Q: What does HSE06@PBE give for Cd6S3Se2Te [Cm, no. 8] (-0.5% uniaxial strain along [100])?
A: The calculated smallest direct gap is 1.237 eV.

Q: What does HSE06 give for CuAlTi2O6 [R3, no. 146] (-1.5% biaxial strain in the (0001) plane)?
A: The calculated smallest direct gap is 2.229 eV.

Q: What does r2SCAN give for SrPbTi2O6 [P4/mmm]?
A: The calculated smallest direct gap is 2.346 eV.

Task: estimate the PBE result for ordered Sn0.5Ge0.5O2 [P21/c, no. 14].
Answer: calculated smallest direct gap 1.103 eV